Computed values

Formula, Symmetry, System, Theory, Remark, Result
Ti8C3N4, C2/m, "neutral Ti vacancy (next to 3 C and 2 N), 30-atom cell", DFT-r2SCAN, -, average displacement of first-nearest-neighbor atoms away from the defect site 0.060 Å; largest displacement of a host atom 0.094 Å
ScV4Al8, #139, "neutral vacancy on the Al sublattice (v_Al) (12-fold site), simulation box of 26 atoms", DFT-r2SCAN, -, average displacement of first-nearest-neighbor atoms away from the defect site -0.028 Å; largest displacement of a host atom 0.102 Å
Zr5TiZn6, Cmmm, "neutral Ti-on-Zn antisite (next to 1 Ti, 6 Zn and 7 Zr), 36-atom cell", DFT-r2SCAN, doubtful: the result may have an error that comes from the set-up or the analysis, average displacement of first-nearest-neighbor atoms away from the defect site -0.019 Å
SnSi7Ge8, P-42m, "neutral Si vacancy (site 2 of 4), 32-atom cell", DFT-r2SCAN, -, average displacement of first-nearest-neighbor atoms away from the defect site 0.169 Å; largest displacement of a host atom 0.181 Å
TiCoAl2, P4/mmm, "neutral Al vacancy, 32-atom cell", DFT-r2SCAN, -, average displacement of first-nearest-neighbor atoms away from the defect site -0.012 Å; largest displacement of a host atom 0.038 Å
Sc8CN3S3, R-3m, "neutral S-on-C antisite, 60-atom cell", DFT-r2SCAN, -, average displacement of first-nearest-neighbor atoms away from the defect site 0.190 Å; largest displacement of a host atom 0.191 Å
Na2MnSnSe4, #82, "neutral vacancy on the Sn sublattice (V_Sn), simulation box of 32 atoms", DFT-r2SCAN, -, average displacement of first-nearest-neighbor atoms away from the defect site -0.068 Å; largest displacement of a host atom 1.551 Å
Ru4IrNiAl6, #99, "neutral vacancy on the Al sublattice (V_Al) (site 5 of 6), simulation box of 48 atoms", DFT-r2SCAN, -, average displacement of first-nearest-neighbor atoms away from the defect site -0.034 Å; largest displacement of a host atom 0.097 Å
Ti6PtAu, #200, "neutral vacancy on the Ti sublattice (V_Ti), simulation box of 32 atoms", DFT-r2SCAN, -, average displacement of first-nearest-neighbor atoms away from the defect site -0.021 Å; largest displacement of a host atom 0.379 Å
Sc3NiGa3Si2, P31m, "neutral Ni-on-Si antisite, 27-atom cell", DFT-r2SCAN, -, average displacement of first-nearest-neighbor atoms away from the defect site -0.075 Å; largest displacement of a host atom 0.098 Å
HgZnTe2, #1, "neutral vacancy on the Hg sublattice (V_Hg) (site 2 of 3), simulation box of 24 atoms", DFT-r2SCAN, -, average displacement of first-nearest-neighbor atoms away from the defect site -0.267 Å; largest displacement of a host atom 0.286 Å
In2Ga3Sb5, #119, "neutral vacancy on the Ga sublattice (V_Ga) (site 2 of 2), simulation box of 30 atoms", DFT-r2SCAN, -, average displacement of first-nearest-neighbor atoms away from the defect site -0.246 Å; largest displacement of a host atom 0.278 Å
Cd3Hg2Se2Te3, #8, "neutral vacancy on the Se sublattice (V_Se) (next to 1 Cd and 3 Hg), simulation box of 30 atoms", DFT-r2SCAN, -, average displacement of first-nearest-neighbor atoms away from the defect site -0.130 Å; largest displacement of a host atom 2.127 Å
Ni6HfGe4, #187, "neutral vacancy on the Ge sublattice (V_Ge) (6-fold site), simulation box of 33 atoms", DFT-r2SCAN, -, average displacement of first-nearest-neighbor atoms away from the defect site -0.056 Å; largest displacement of a host atom 0.226 Å
Mg2Pd4AuBi, #166, "neutral Mg-on-Bi antisite defect (Mg_Bi), simulation box of 32 atoms", DFT-r2SCAN, -, average displacement of first-nearest-neighbor atoms away from the defect site -0.110 Å; largest displacement of a host atom 0.117 Å
Ca2Cu4ZnGe3, #115, "neutral vacancy on the Cu sublattice (V_Cu) (site 2 of 3), simulation box of 30 atoms", DFT-PBEsol, -, average displacement of first-nearest-neighbor atoms away from the defect site -0.117 Å; largest displacement of a host atom 0.152 Å
Zr3RhCu2Al3, #157, "neutral vacancy on the Zr sublattice (V_Zr), simulation box of 27 atoms", DFT-r2SCAN, -, average displacement of first-nearest-neighbor atoms away from the defect site -0.004 Å; largest displacement of a host atom 0.180 Å
Zr2PdSb3, P-4m2, "neutral Pd vacancy, 24-atom cell", DFT-r2SCAN, -, average displacement of first-nearest-neighbor atoms away from the defect site 0.023 Å; largest displacement of a host atom 0.044 Å
In6As5Sb, #2, "neutral In-on-As antisite defect (In_As) (site 2 of 3), simulation box of 24 atoms", DFT-PBEsol, -, average displacement of first-nearest-neighbor atoms away from the defect site 0.194 Å; largest displacement of a host atom 0.231 Å
YSc2Zn, P4/mmm, "neutral Zn vacancy, 32-atom cell", DFT-r2SCAN, -, average displacement of first-nearest-neighbor atoms away from the defect site -0.044 Å; largest displacement of a host atom 0.068 Å
NbRh2Al, #123, "neutral Rh-on-Al antisite defect (Rh_Al), simulation box of 32 atoms", DFT-r2SCAN, -, average displacement of first-nearest-neighbor atoms away from the defect site 0.011 Å; largest displacement of a host atom 0.033 Å
TiPd4Al3, #166, "neutral Al-on-Ti antisite defect (Al_Ti), simulation box of 32 atoms", DFT-r2SCAN, -, average displacement of first-nearest-neighbor atoms away from the defect site -0.005 Å; largest displacement of a host atom 0.044 Å
Ga5AlN5As, P3, "neutral N vacancy (site 3 of 3), 36-atom cell", DFT-r2SCAN, -, average displacement of first-nearest-neighbor atoms away from the defect site -0.072 Å; largest displacement of a host atom 0.167 Å
Ti3Ag2, I4/mmm, "neutral Ti vacancy (next to 8 Ti), 25-atom cell", DFT-r2SCAN, -, average displacement of first-nearest-neighbor atoms away from the defect site -0.249 Å; largest displacement of a host atom 0.259 Å
MoOCl3, C2, "neutral Cl vacancy (site 1 of 3), 30-atom cell", r2SCAN+rVV10, -, average displacement of first-nearest-neighbor atoms away from the defect site 0.184 Å; largest displacement of a host atom 0.242 Å
Hf5TiC6, #123, "neutral vacancy on the C sublattice (V_C) (site 3 of 4), simulation box of 48 atoms", DFT-r2SCAN, -, average displacement of first-nearest-neighbor atoms away from the defect site 0.105 Å; largest displacement of a host atom 0.135 Å
YbCuAl2, #12, "neutral vacancy on the Al sublattice (V_Al), simulation box of 36 atoms", DFT-PBEsol, -, average displacement of first-nearest-neighbor atoms away from the defect site -0.033 Å; largest displacement of a host atom 0.135 Å
WPd6In, #123, "neutral vacancy on the W sublattice (V_W), simulation box of 32 atoms", DFT-r2SCAN, -, average displacement of first-nearest-neighbor atoms away from the defect site 0.025 Å; largest displacement of a host atom 0.067 Å
SnSi5CGe5, #25, "neutral C-on-Sn antisite defect (C_Sn), simulation box of 48 atoms", DFT-r2SCAN, -, average displacement of first-nearest-neighbor atoms away from the defect site -0.482 Å; largest displacement of a host atom 0.492 Å
UGeTe, I4/mmm, "neutral Ge-on-Te antisite, 30-atom cell", DFT-PBEsol, -, average displacement of first-nearest-neighbor atoms away from the defect site -0.035 Å; largest displacement of a host atom 0.039 Å
double perovskite CrMn2SbO6, -, "neutral vacancy on the Sb sublattice (V_Sb), simulation box of 40 atoms", DFT-r2SCAN, not the ground state, average displacement of first-nearest-neighbor atoms away from the defect site 0.083 Å; largest displacement of a host atom 0.847 Å
Y2PTe, #166, "neutral vacancy on the Te sublattice (V_Te), simulation box of 28 atoms", DFT-r2SCAN, -, average displacement of first-nearest-neighbor atoms away from the defect site -0.030 Å; largest displacement of a host atom 0.043 Å